Formula	Space group	Case	Functional	Result
strontium carbonate	R3m	+1.5% uniaxial deformation along [0001]	HSE06	theoretical E_g^dir 6.402 eV; strain-induced change in total energy 0.225 meV atom⁻¹; axial stress under uniaxial loading (tensile positive) 0.683 GPa
ZnMg3SeTe3	Cm	(100) plane strained biaxially by -1.5%	TASK	theoretical E_g^dir 3.339 eV